DFT results

monoclinic KCuHfTe3 (P2_1/m) was studied in r2SCAN+rVV10, where its volume per atom equals 29.3 Å3/atom.
Within r²SCAN, tetragonal HoPd5Si (P4/mmm) is found to have a volume per atom of 16.2 Å3/atom.
Within r2SCAN+rVV10, cubic In3AlAs4 (P-43m) is found to have a volume per atom of 26.6 Å3/atom.
Within r²SCAN, orthorhombic CdZnAsBr (Pmma) is found to have a volume per atom of 28.3 Å3/atom.
tetragonal Hf2Te (P4/nmm) was studied in r2SCAN+rVV10, where its volume per atom equals 24.4 Å3/atom.
Within r²SCAN, cubic CaYRuH6 (F-43m) is found to have a volume per atom of 10.1 Å3/atom.
orthorhombic HfVW (Imma) was studied in r²SCAN, where its volume per atom equals 17.1 Å3/atom.
Within r²SCAN, cubic Mn2Co21B6 (Fm-3m) is found to have a volume per atom of 9.7 Å3/atom.